Simulation summary

Task: estimate the r²SCAN result for germanium diselenide (GeSe2) [I-42d, #122] (lattice parameters set to GeS2 values).
Answer: computed lowest direct bandgap 1.758 eV
Measurements on unstrained GeSe2 (P21/c) find a band gap of 2.5 eV (crystalline).

Task: estimate the GGA-PBEsol result for the copper indium gallium oxide Cu2InGaO4 [C2/m, #12].
Answer: effective mass of electrons 0.46 mₑ

Q: What does HSE06 give for Mg2CdTi3Ru3Ir3 [Imm2, #44]?
A: The density of electronic states g(E) within roughly 0.4 eV on either side of the Fermi level is 0.490 states/eV per atom and the E_mix (ref. MgTiRuIr and CdTiRuIr, both F-43m) is -2.310 meV per atom.

Q: What does PET-OMAD-S (machine-learned potential) give for the barium strontium nickel silicide BaSr3Ni4Si4 [I4mm, #107] (+2.25% (100) biaxial strain)?
A: The volume is 24.9 Å³ per atom.

Task: estimate the r²SCAN+D3(BJ) result for Bi4SSeTe4 [Pm, #6].
Answer: directionally averaged hole effective mass (harmonic mean) 0.399 mₑ

Task: estimate the TPSS result for the hafnium gold aluminum silicide Hf3AuAl3Si2 [P-62m, #189].
Answer: density of electronic states g(E) within roughly 0.2 eV on either side of the Fermi level 0.540 states/eV per atom

Task: estimate the HISS result for Cd3ZnTe4 [P3m1].
Answer: effective mass of electrons 0.12 mₑ

Task: estimate the PET-OMat-S (machine-learned potential) result for the potassium iridium sulfide KIrS2 [P-3m1, #164].
Answer: volume 20.8 Å³ per atom

Q: What does r²SCAN give for the indium gallium antimonide In2GaSb3 [P3m1, #156] (remark: without LO-TO splitting)?
A: The maximum zone-center phonon frequency (no LO-TO splitting) is 205 cm-1.

Task: estimate the r²SCAN result for the La-Zn-Al compound La3Zn2Al [P4/mmm, #123].
Answer: E_f -0.34 eV per atom

Task: estimate the LDA result for CaPdGaGe [R3m].
Answer: E_f -0.64 eV per atom

Task: estimate the r²SCAN+D3(BJ) result for ZnSb2Te [R3m, #160].
Answer: volume 31.0 Å³ per atom